First-principles data

GaZr–a-ZrO₂ interface
functional: r2SCAN meta-GGA
remark: a learned potential made the glass; this method failed a lab check: effective work function on HfO₂
gate electrode EWF: 3.85 eV

Im-3m Fe(100) on Ibam SiSe2(110)
functional: r2SCAN+rVV10 with HSE06 band edges
remark: this method failed a lab check: a barrier's change between two metals on one substrate
barrier height Φ_Bn: 0.633 eV
barrier height Φ_Bp: 2.02 eV